surface-fluorinated monoclinic ZrO2(-111) (F coverage: 18.0 atoms/nm²), reaction Zr* + CH3CN(g) → Zr(CH3CN)* at a top Zr atom (originally bonded to 6 F; already out on the surface, 6.4 Å from its lattice site), in a rebuilt form of the surface, 1.33 nm² cell by rev-vdW-DF2//r2SCAN+rVV10 (remark: not checked against measurements; includes a rearrangement of the surface; the surface has many rebuilt forms, and lower ones may exist; the surface is metastable, as it has a lower form) -> ligand uptake energy (negative = exothermic) -1.25 eV
single Sc atom on freestanding 1T-HfS2 monolayer with two S vacancies at nearest sites on opposite faces by HSE06+rVV10 on r2SCAN+rVV10 geometries (remark: the same calculation in r2SCAN+rVV10 missed its lab check; a site away from the opening is lower) -> binding strength at the deepest site, measured from the isolated atom (positive if bound) 4.41 eV, lowest-energy-site energy with respect to an adatom on the pristine monolayer -0.58 eV
the aqueous conversion of [Cu(NO3)(OH)(H2O)4] (octahedral, doublet, ligand bound by 1 O) to [Cu(NO3)(OH)(H2O)3] (square pyramidal, doublet, ligand bound by 1 O), balanced by liquid water; ligand, in any protonation state: nitrate by PBE0-D3(BJ)/SMD//B3LYP-D4 with no outer waters (remark: not checked against measurements) -> standard Gibbs free energy change at 25 °C -11.3 kJ mol⁻¹
Be/Si co-substituted wurtzite GaN with cation-site fractions of 4.17% Be and 4.17% Si, stress-free, one quasi-random Ga44Be2Si2N48 cell, uniform polarization reversal through the layered hexagonal structure by r²SCAN (remark: not checked against measurements) -> ΔE_sw (switching barrier) 488.8 meV per formula unit, energy offset of the reversed-polarization state from the starting state, without dopant migration -1.2 meV per formula unit, half of the polarisation reversal 2P_s along the c-axis 135.4 μC/cm2
ring opening of Si(OH)2O(SiH2O), a cluster model of strained SiO2, by H2PO4⁻ in aqueous solution at the Si–O bond of Si(OH)2-O, 3 further explicit waters, etchant at 1 mol/L, associative path by LC-ωPBE-D3(BJ)/SMD//B3LYP-D4 (remark: this method missed its lab check) -> ΔG of the reactant complex vs. separated reactants (25 °C) -1.7 kJ mol⁻¹, Gibbs energy of activation Δ‡G for TS1 measured from the isolated reactants (formation of the Si-O bond, 25 °C) 5.1 kJ mol⁻¹, free energy ΔG of the reaction intermediate referenced to infinitely separated reactants (adduct, 25 °C) -18.4 kJ mol⁻¹, Gibbs free energy of TS2 (Si–O bond cleavage) relative to the separated reactants at 25 °C -8.4 kJ mol⁻¹, ΔG_PC relative to isolated reactants (T = 25 °C) -99.6 kJ mol⁻¹
In-Ga-Zn oxide (amorphous, 2:3:1 metal atomic ratio), O atom (bonded to 1 In and 2 Ga; 2.74 Å from the defect) at an O vacancy holding two H (charge 0; as two H on metals; the missing O was bonded to 1 In and 2 Ga; nearest metals Ga at 1.8 Å, In at 2.2 Å, Ga at 2.4 Å, Ga at 3.4 Å and Ga at 3.8 Å) by LAK on r2SCAN geometries (remark: such values missed their lab check; a learned potential made the glass; the sign means little, as η is near 1) -> C_Q (e²qQ/h) of ¹⁷O 3.94 MHz
B/La co-substituted wurtzite AlN with cation-site fractions of 12.5% B and 12.5% La, stress-free, one quasi-random Al36B6La6N48 cell, lowest unconstrained path found for polarization reversal in 48 formula units by r²SCAN (remark: not checked against measurements) -> ΔE_sw (switching barrier) 28.1 meV per formula unit
Si–Si scission by aqueous HF/CH3COOH in SiH(SiH3)2-SiH3 (Si cluster model), 3 further explicit waters, etchant at 1 mol/L, its parts already together, associative path by ωB97M-V/SMD//B3LYP-D4 (remark: this method missed its lab check) -> electronic complexation energy (reactant complex minus separated reactants) -23.3 kJ mol⁻¹
diffusion of the Ti self-interstitial along the Σ5 (310)[001] symmetric tilt grain boundary in rock-salt TiN by PBEsol (remark: not checked against measurements) -> energy of the defect at the boundary minus that of the same defect in bulk TiN -7.95 eV
NH3 adsorbed on the Ir(111) surface precovered with 6.8 × 10^14 CN/cm², 1.03 nm² cell by rev-vdW-DF2 (remark: the search may have missed a lower arrangement of the layer) -> sum of net atomic Bader charges over the adsorbate 0.32 e, work function shift upon adsorption -0.20 eV, highest harmonic vibrational frequency of the adsorbate 3327 cm^-1
Ir atom dissolved interstitially in amorphous SrTiO3, charge -1, Fermi level at mid-gap, mean over cells' lowest sites by r²SCAN (remark: not checked against measurements; a learned potential made the glass) -> solution energy with respect to elemental bulk Ir 3.69 eV, E_sol (ref. free Ir atom) -3.41 eV
reaction Si2Cl6* → 2 SiCl3* on Co/Si-terminated CoSi(100) precovered with 6.8 Cl per nm², 1.17 nm² cell by RPBE//rev-vdW-DF2 (remark: the layer rearranges into a higher form than its reference, and a lower one may exist; only an estimate, as no saddle converged; the reactant is unbound in this method, so this means little) -> energy barrier for the surface reaction from the adsorbed initial state 5.80 eV
gaseous RuH2F2, name: difluorodihydridoruthenium by binary-encounter-Bethe (BEB) theory on G0W0 levels//ωB97X-D3(BJ) (remark: not checked against measurements) -> Maxwellian-averaged ionization rate coefficient at an electron temperature of 2 eV 9.4e-17 m³/s, Maxwellian-averaged ionization rate coefficient at an electron temperature of 3 eV 1e-15 m³/s, Maxwellian-averaged ionization rate coefficient at an electron temperature of 5 eV 8.1e-15 m³/s, Maxwellian-averaged ionization rate coefficient at an electron temperature of 10 eV 4.9e-14 m³/s
hydroxyl-terminated wurtzite ZnO(0001) with bridging OH at a surface density of 5.6 nm⁻², surface O atom (bonded to H and 2 Zn; accepting an H bond from N; 0.4 Å above the adsorbate-free surface's top heavy atom) beside intact adsorbed HNMe2, coverage 0.92 per nm² by r2SCAN ΔSCF on r2SCAN+rVV10 geometries (remark: the slab has an unscreened polarization field; a bond of the surface opens) -> final-state contribution to the O 1s core-level shift relative to the substrate peak 1.04 eV
BH3 on Pt(111) by rev-vdW-DF2 -> ΔZPE of adsorption -0.02 eV, sum of net atomic Bader charges over the adsorbate 0.18 e, ΔΦ_ads at an area of 1.29 nm² per adsorbate -0.27 eV, highest harmonic vibrational frequency of the adsorbate 1781 cm^-1
Si0.5Ge0.5(100) (2×1) reconstruction with one Cl on each atom of the dimers, etch step (*Si)SiCl3 + H(g) → *Si• + SiHCl3(g) (H• breaking the last Si-Si back bond; once the site has reacted with 2 Cl2), at a site where one Si atom starts bonded to Cl at 2.05, Cl at 2.06, Cl at 2.06, Si at 2.46 Å, 1.22 nm² cell by r2SCAN+rVV10 (remark: not checked against measurements; includes the strain of a crowded layer; one random arrangement of the alloy) -> binding energy of the reactant on the surface before reaction (negative if bound) -0.06 eV, reaction energy from the separated reactants to the separated products -3.24 eV, reaction energy before product desorption, relative to the separated reactants -3.55 eV, desorption energy of the product molecule 0.31 eV
CH3CH2I on Rh(111) with 5.0 preadsorbed I atoms per nm², 1.01 nm² cell by rev-vdW-DF2 (remark: this method missed its lab check on clean surfaces) -> adsorption energy, with more negative values meaning stronger binding -0.56 eV, E_ads − E_ads(clean surface), positive if weaker 0.77 eV
extra Rh atom in borophosphosilicate glass with 3 B and 2 P per 14 Si, charge +3, Fermi level at mid-gap, mean over cells' lowest sites by r2SCAN+rVV10 on r2SCAN geometries (remark: not checked against measurements; the glass is a bond-switching model) -> solution energy with respect to elemental bulk Rh 9.05 eV, E_sol (ref. free Rh atom) 3.26 eV
O-doped wurtzite AlN with O on 6.25% of anion sites and charge-compensating vacancies on 2.08% of cation sites, (0001) film at -2% biaxial strain, Al47N45O3 cell, lowest unconstrained path found for polarization reversal in 48 formula units by HSE06 on r2SCAN+rVV10 geometries -> calculated E_g (at the transition state) 4.85 eV
an O vacancy with added H near the interface of monoclinic HfO2(001) on amorphous SiO2, 2.0 Å into the amorphous SiO2 from interface 1 by HSE06 (remark: one site in one model; the passivant doesn't stay bonded at the defect; includes a wider rearrangement of the stack; this method missed its lab check) -> CTL (+3/+1) relative to the m-HfO2 VBM 2.75 eV
anatase TiO2 (space group I41/amd), Fe on Ti's site, net spin 3 μB at charge +1 and 4 μB at charge 0 by HSE06 (remark: the same atoms are lower as another defect; such barriers missed their lab check, and real ones can be far lower) -> electron capture barrier from Marcus theory (initial charge state +1) 0.78 eV
amorphous Ga-Zn-O with Ga:Zn = 5:1, O atom (bonded to 3 Ga at 1.85 to 1.87 Å), defect-free, quenched sample 6 by r²SCAN (remark: such values missed their lab check; a learned potential made the glass) -> C_Q (e²qQ/h) of ¹⁷O 4.64 MHz, asymmetry η_Q of the quadrupole coupling tensor 0.47
aqueous conversion of [Sr(C10H12N2O8)(H2O)3]²⁻ (tricapped trigonal prismatic, singlet, ligand bound by 2 amine N and 4 carboxyl O) to [Sr(C10H12N2O8)(H2O)2]²⁻ (dodecahedral, singlet, ligand bound by 2 amine N and 4 carboxyl O), balanced by liquid water; ligand, in any protonation state: ethylenediaminetetraacetate by LC-ωPBE-D3(BJ)/SMD//B3LYP-D4 with no outer waters (remark: not checked against measurements) -> standard Gibbs free energy change at 25 °C -21.5 kJ mol⁻¹
GaN (gallium mononitride), point defect Zn(i), neutral, 1e20 defects/cm³, averaged over directions by r2SCAN + T-matrix and Boltzmann transport (remark: this method missed its lab check) -> LTC at room temperature with the defect modelled as massless and altering only the interatomic force constants 115 W/(m K)